Simulation summary

[HSE06 hybrid DFT] Rh3Cu5 (R-3m, rhombohedral), neutral Rh antisite on the Cu site (site 2 of 3), supercell of 32 atoms, under copper-rich conditions (remark: doubtful: it includes the strain energy of another functional's geometry): E_f = -0.16 eV
[HSE06+D3(BJ)] ScHf3Te8 (C2/m, monoclinic), two-dimensional crystal, 2-layer stack (remark: doubtful): workfunction = 5.67 eV
[optB86b-vdW] Al5P2As2Sb (Cm, monoclinic) (remark: doubtful: it includes the strain energy of another functional's geometry): E_form = -0.46 eV atom⁻¹
[DFT-LDA] monoclinic strontium orthosilicate, Ge-on-O substitution (site 3 of 4), substitution level 1/16: calculated highest occupied to lowest unoccupied eigenvalue gap = 1.248 eV
[DFT (PBEsol)] rubidium oxide (Rb2O), film with its surfaces parallel to the (10-10) planes, ≈14-Å-thick layer: EA = 1.48 eV
[DFT (PBEsol)] BaAl2Si2 (I4/mmm), (101) surface, 16.0 Å film: workfunction = 4.17 eV
[HSE06 hybrid DFT] In2Ga6N7As (P3m1, trigonal), neutral N monovacancy (site 4 of 7), relative to the pure elements, supercell of 48 atoms (remark: doubtful: it includes the strain energy of another functional's geometry): E_f = 3.13 eV
[HSE06 hybrid DFT] Mg3Zn9Al2 (Immm, orthorhombic) (remark: doubtful: it includes the strain energy of another functional's geometry): E_form = -0.01 eV atom⁻¹
[DFT-LDA] Bi3GaO6 (P2_1/c, monoclinic), N-on-O substitution (site 2 of 3), substitution level 1/24: total magnetic moment per cell = 1 Bohr magnetons, maximum spin magnetic moment on a single atom = 0.481 Bohr magnetons
[r2SCAN meta-GGA] B2 VRu (Pm-3m), Pd substituting for V, 12.5% Pd: lattice parameter a = 2.999 Å, average of the 8 shortest interatomic distances from the doping site = 2.679 Å, change in average atomic volume = 1.346 %
[r2SCAN meta-GGA] Ni3Ge(100) surface (I4/mmm, tetragonal), slab thickness = 3.6 Å (remark: doubtful): density of states within about 0.2 eV of the Fermi energy = 1.090 states/eV per atom
[HISS] SnSi4 (Cm, monoclinic): calculated widest band gap in the vicinity of the Fermi level = 0.753 eV, calculated highest occupied to lowest unoccupied eigenvalue gap = 0.753 eV
[r2SCAN meta-GGA] HfZrZn4, (100) film, about 8 Å thick ({11-20} on the underlying hexagonal axes), with Cd for the outermost Zn: workfunction = 4.71 eV
[r2SCAN meta-GGA] NbMnAs (P-62m, hexagonal), neutral Mn monovacancy, 27-site supercell (remark: not the ground state): density of states within about 0.4 eV of the Fermi energy = 0.629 states/eV per atom, electron spin polarization in an energy window around EF = 4.88 %, total magnetic moment per cell = 27.6 Bohr magnetons, maximum spin magnetic moment on a single atom = 3.540 Bohr magnetons
[PBEsol+D3(BJ)] Mg4ZnIn5(100) surface (P-1, triclinic), slab thickness = 10.1 Å: density of states within about 0.2 eV of the Fermi energy = 0.405 states/eV per atom
[HSE06 hybrid DFT] Y5RuCu4 (P4/mmm), (101) surface, 10.0 Å film (remark: doubtful): density of states within about 0.2 eV of the Fermi energy = 0.577 states/eV per atom
[TM] ZrTiNb2N4 (P3m1, trigonal), neutral Ti antisite on the Zr site, 32-site supercell: density of states within about 0.4 eV of the Fermi energy = 0.344 states/eV per atom
[r²SCAN+D3(BJ)-ATM] Ti3V2N4(001) surface (C2/m, monoclinic), slab thickness = 12.4 Å: calculated band gap = 0.00 eV
[r2SCAN meta-GGA] MgCo6AsP3 (P-6m2, hexagonal), Mn-on-Co substitution (4-fold site), substitution level 1/18: lattice parameter a = 6.606 Å, cell length c = 3.363 Å, average of the 4 shortest interatomic distances from the doping site = 2.236 Å, change in average atomic volume = 0.282 %
[HSE03] Ti4GaC3 (P63/mmc), Nb substituting for Ti (3-fold site), 12.5% Nb: density of states within about 0.4 eV of the Fermi energy = 0.237 states/eV per atom
[PET-OMat-S (machine-learned potential)] V2Bi (I4/mmm, tetragonal): volume = 18.8 A^3/atom
[r²SCAN+rVV10] scheelite-type barium molybdate, In-on-Mo substitution, substitution level 1/4 (remark: doubtful: it includes the strain energy of another functional's geometry): ΔE_sub = 9.97 eV
[optB86b-vdW] Ti6Pt7Al16 (Fm-3m, cubic) (remark: doubtful: it includes the strain energy of another functional's geometry): E_form = -0.80 eV atom⁻¹
[r2SCAN meta-GGA] RuCuAl4 (P4/mmm), neutral Cu vacancy, 24-atom cell: density of states within about 0.4 eV of the Fermi energy = 0.455 states/eV per atom